crystal  space group  method  result
Mo$_3$Ir$_5$  Amm2  r²SCAN  Mo-4d N(E$_F$) per eV per Mo atom 0.72; Ir-5d N(E$_F$) per eV per Ir atom 0.46
CuS$_2$O$_5$  C2/c  r2SCAN+rVV10  S–O nearest-neighbor distance 1.49 Å; Cu–O nearest-neighbor distance 1.93 Å
BaSrMgZn  F-43m  r²SCAN  number of electrons in occupied 5p states per Ba atom 6.0; barycentre of the filled part of the Ba 5p band referenced to the Fermi energy -14.00 eV; number of electrons in occupied 3d states per Zn atom 10; barycentre of the filled part of the Zn 3d band referenced to the Fermi energy -7.08 eV
WMnPt$_{14}$  P4/mmm  r²SCAN  W–Pt nearest-neighbor distance 2.73 Å; minimum Pt–Pt interatomic distance 2.74 Å; Mn–Pt nearest-neighbor distance 2.75 Å